Computed values

## Ni2PtSi [I4/mcm]
DFT-r2SCAN results
orbital-resolved DOS at EF for Ni 3d (eV⁻¹ per Ni atom): 0.35
orbital-resolved DOS at EF for Pt 5d (eV⁻¹ per Pt atom): 0.19
orbital-resolved DOS at EF for Si 3p (eV⁻¹ per Si atom): 0.074